Formula; Space group; expt.; Method; Remark; Magnetic moment per atom [μB per atom]
spinel MnFe2O4; Fd-3m; saturation moment per atom 0.714 μB (spinel); HSE; -; 0.71
trigonal Be2HfS4; P-3m1; -; r2SCAN+rVV10; -; 0.00
Ti2Ni9Sn; R-3m; -; r²SCAN; -; 0.00
triclinic KSi2BO6; P1; -; GGA-PBEsol; -; 0.00
tetragonal CsAuICl2; I4/mmm; -; r2SCAN+rVV10; -; 0.00
trigonal Gd2Y3P4; P-3m1; -; r2SCAN+rVV10; the magnetic order is undecided; 0.00
hexagonal Hg2MoSe2; P6_3/mmc; -; HSEsol; -; 0.00
hexagonal VMnB4; P-6m2; -; r²SCAN; -; 0.00
cubic RhPS; P2_13; -; r²SCAN; -; 0.00
orthorhombic Sr6MgPdHg2; Immm; -; r²SCAN; -; 0.00
Ra2BaPoO6; C2/m; -; r²SCAN; -; 0.00
rhombohedral Tl2Nb3Se6; R32; -; r²SCAN; -; 0.00
Y3Al11; Immm; -; GGA-PBE; -; 0.00
tetragonal AuCl; I4_1/amd; -; HSE; -; 0.00
tetragonal CrSe; P4/nmm; -; r²SCAN; -; 0.00
cubic Cr5O8; F-43m; -; r²SCAN; -; 0.62